Simulation summary

Task: estimate the r²SCAN result for P impurity at the Σ7 (321)[-111] symmetric tilt grain boundary of face-centered cubic Rh (one segregated atom for every 0.81 nm² of boundary) (remark: not checked against measurements; the host has moments that may be an artifact).
Answer: E(solute at its as-cleaved free-surface site) − E(solute on a substitutional site in bulk Rh) -2.54 eV